Fe7Co (space group Cmmm) | PET-OMat-S (machine-learned potential) | lowest zone-center optical phonon frequency (negative if imaginary) 55.63 cm-1
monoclinic Al3PAsSb (space group No. 8) | PBE | theoretical density 3.472 g/cm³ | ⟨d_NN⟩ 2.468 angstrom | a-axis lattice constant 13.61 angstrom | lattice constant b 4.117 angstrom | c-axis lattice parameter 11.63 angstrom | β angle of the conventional unit cell 115.1 deg
CoZnV2O7 (space group C2) | PBE+U | net magnetization 0.0 μB per atom
orthorhombic Hg2Cd2SeSTe2 (space group No. 25), -1% biaxial strain in the (001) plane | LDA | longest Hg–X distance (X = first-shell neighbor) 2.770 angstrom | strain component in the direction normal to (001) 1.459 %